Calculated properties

[DFT-PBEsol] trigonal potassium hexafluorogermanate, uniaxial [0001] strain of +0.75%: calculated band gap = 6.02 eV
[PET-MAD-S 1.6 (machine-learned potential)] AsHgNaS3 in Cc, no. 9: formation energy from the elements = -0.55 eV/atom
[DFT-r2SCAN] Ge3Si in P3m1, -1.5% biaxial strain in the (0001) plane: a-axis lattice constant = 3.896 Å, cell parameter along the c axis = 13.05 Å, ρ = 4.763 g/cc, avg. NN distance rNN = 2.396 Å, shortest Si–X distance (X in the first shell) = 2.387 Å, longest Si–neighbour distance in the first coordination sphere = 2.409 Å
[DFT (LDA)] BiS6Sb3, 2D form, ε_biax = +1.6% in plane: conduction band minimum below the vacuum level = 5.52 eV